DFT results

RPBE//r2SCAN+rVV10 gives the etch step (*O)2SiF2 + H2O(g) → (*O)SiF2(OH) + *OH (H2O breaking the Si-O back bond; once the site has reacted with 1 HF) on amorphous SiO2 with 1.4 free OH per nm² (at the Si that starts bonded to F at 1.58, F at 1.58, O at 1.59 and O at 1.60 Å, whose 1.60 Å bond breaks, 1.45 nm² cell) (remark: r2SCAN+rVV10 missed its lab check on barriers; one patch of a glass that a learned potential made; one site of one small amorphous model; the surface is metastable, as it has a lower form) a barrier height ΔE‡ above the adsorbed pre-reaction complex of 0.95 eV, a TS energy relative to isolated reactants of 1.10 eV, a ΔE‡_rev of 0.83 eV and an overall activation energy (maximum energy increase from any state to any subsequent state) of 1.10 eV.
r2SCAN+rVV10 gives the reaction O-In(acac)2* + H2O → O-In(OH)(acac)* + Hacac (co-reactant's ligand exchange; following O-H* + In(acac)3 → O-In(acac)2* + Hacac; the grafted In is bonded to two O of the surface) on amorphous InGaZnO4 with 6.9 OH per nm² (1.16 nm² cell) (remark: this method missed its lab check on barriers; a higher saddle may lie on the way; one patch of a glass that a learned potential made) a ΔE‡ (from the adsorbed state) of 1.05 eV, an ETS relative to separated reactants of 0.10 eV, a reverse activation barrier with an intermediate as starting state of 0.10 eV and an Ea,overall incl. desorption (largest energy increase from any state to a later one) of 2.25 eV.
r2SCAN+rVV10 gives the reaction MoO2Cl2 → MoO2Cl2(Cl)* (in which the surface's Si-Cl bond parts, with what it took from the surface in brackets) on Cl-terminated Si(100)-(2×1), one Cl per surface dimer atom (slab cell with a surface area of 1.18 nm²) (remark: this method missed its lab check on barriers) a barrier height measured from the adsorbed state of 0.44 eV and an ETS relative to the separated reactants of 0.14 eV.
r2SCAN+rVV10 gives the reaction H* + H* → H2(g) (recombinative desorption) at neighbouring atoms of two dimers in one row (Ge-H and Ge-H) on H-covered Si(001)-2×1, with its top layer of Ge (lateral cell area of 2.36 nm²) (remark: this method missed its lab check on barriers) an Ea of 1.70 eV, a reverse activation barrier measured from the adsorbed final state of 0.02 eV and an Ea,overall incl. desorption (largest energy increase from any state to a later one) of 1.73 eV.
rev-vdW-DF2//r2SCAN+rVV10 predicts that the reaction N-H* + HfCp(NMe2)3 → N-Hf(NMe2)3* + CpH (first ligand exchange) on β-Si3N4(0001) substrate with reactive-site densities of 6.0 NH2/nm² and 6.0 NH/nm² (lateral cell area of 1.50 nm²) (remark: r2SCAN+rVV10 missed its lab check on barriers; a higher saddle may lie on the way) has a ΔE‡ (from the adsorbed state) of 2.05 eV, an ETS relative to separated reactants of 1.40 eV, a reverse activation barrier measured from the adsorbed final state of 1.34 eV and an Ea,overall incl. desorption (largest energy increase from any state to a later one) of 2.05 eV.
RPBE//r2SCAN+rVV10 gives the reaction O-H* + (O)2Hf(NEtMe)2* → (O)3Hf(NEtMe)* + HNEtMe (later ligand exchange; following O-H* + Hf(NEtMe)4 → O-Hf(NEtMe)3* + HNEtMe and then O-H* + O-Hf(NEtMe)3* → (O)2Hf(NEtMe)2* + HNEtMe; the grafted Hf is bonded to three O of the surface) on monoclinic HfO2(001) ALD starting surface with 7.6 bridging hydroxyls (OH) per nm² (lateral cell area of 1.06 nm²) (remark: r2SCAN+rVV10 missed its lab check on barriers; may be largely strain) an Ea of 0.12 eV, a reverse activation barrier measured from the adsorbed final state of 1.36 eV and an Ea,overall incl. desorption (largest energy increase from any state to a later one) of 0.12 eV.
ωB97M-V//r2SCAN+rVV10 gives the reaction O-H* + B2H6 → O-B2H5* + H2 on amorphous Al2O3 with 7.2 OH per 100 Å² of surface (slab cell with a surface area of 1.11 nm²) (remark: r2SCAN+rVV10 missed its lab check on barriers; a higher saddle may lie on the way; includes a surface proton's move; one patch of a glass that a learned potential made; other bonds change too; the slab has a lower form) a barrier height measured from the adsorbed state of 0.94 eV.
rev-vdW-DF2//r2SCAN+rVV10 predicts that the reaction Te (adatom) + As (top layer) → Te (top layer) + As (adatom) (an adatom's exchange into the top layer) on bare AlAs(110) (lateral cell area of 1.36 nm²) (remark: not checked against measurements; a spin crossing wasn't calculated; its electronic state is in doubt) has an Ea of 1.23 eV and a backward reaction barrier of 1.20 eV.